r²SCAN+rVV10 predicts that Sr3Ga2As4(10-1) surface (C2/c) has a γ_surf of 0.58 J m⁻². r2SCAN gives yttrium oxyselenide (Y2O2Se) (P-3m1) a r2SCAN-BTE phonon thermal conductivity at 300 K, maximised over all directions of 15.76 W m-1 K-1. r2SCAN predicts that Hf3PtC (Cmcm) has a modulus of rigidity of 94 GPa and a Young's modulus (Y) of 240 GPa. r2SCAN predicts that langasite-type STGS has a formation enthalpy of -2.92 eV atom⁻¹.